First-principles data

formula & symmetry & system & theory & remark & result \\
\hline
LaIn2BiSe4 & P2/m & +2.4% biaxial strain in the (010) plane, other dimensions held & AM05 & - & calculated band gap 0.28 eV \\
F6Li2Sn & R3 & on the lattice of Li2PbF6 & DFT-HSE06 & doubtful & hole mass (harmonic mean over directions) 7.501 m_e \\
CoNi3Se4 & P-43m & -1.5% biaxial strain in the (110) plane & mBEEF & - & density of states within about 0.2 eV of the Fermi level 0.629 states/eV per atom; spin polarisation near the Fermi level 42.55 %; largest spin moment on one atom 1.473 μB \\
CaFeO6RaSr & F-43m & - & DFT-PBEsol & - & density of states within about 0.2 eV of the Fermi level 0.459 states/eV per atom; spin polarisation near the Fermi level -82.60 %; shear modulus (Hill average) 43.14 GPa; Young's modulus (Hill average) 115.6 GPa; elastic constant C11 227.7 GPa; elastic constant C12 65.89 GPa \\
C34H42N6NiS4 & P-1 & at 0.5 GPa & r²SCAN+D3(BJ) & - & lattice constant b 8.139 Å; density 1.439 g/cm³; mean distance to the nearest neighbour 1.164 Å; shortest distance from Ni to its first shell of neighbours 2.135 Å; longest distance from Ni to its first shell of neighbours 2.155 Å; change in volume -4.731 % \\
CoIrMnPb & F-43m & - & DFT-r2SCAN & - & elastic constant C12 139.8 GPa; elastic constant C44 79.56 GPa; largest spin moment on one atom 3.841 μB; Poisson's ratio (Hill average) 0.352; longitudinal speed of sound in a polycrystal 4.061 km/s; transverse speed of sound in a polycrystal 1.939 km/s \\
FeMn3Ni4 & P4/mmm & - & rVV10 & - & volume 12.3 Å³ per atom \\
As4B2GaIn & Cm & at 5 GPa & DFT-HSE06 & - & calculated smallest direct gap 0.954 eV; median energy of the optical transitions 5.046 eV \\
Au5Mn & Pmmn & - & SevenNet-0 (machine-learned potential) & - & formation energy -0.05 eV per atom \\
ordered Mg0.5Hg0.5Te & C2/c & - & DFT-r2SCAN & doubtful & electron effective mass 0.40 electron masses \\
IrLu2Ru & Fm-3m & on the lattice of Sc2RuIr & r²SCAN+rVV10 & - & density of states within about 0.2 eV of the Fermi level 0.348 states/eV per atom; mean Fermi velocity 9.248 10⁵ m/s \\
IrLiO6Sn2 & R3 & - & DFT-HSE06 & - & bulk modulus 154 GPa \\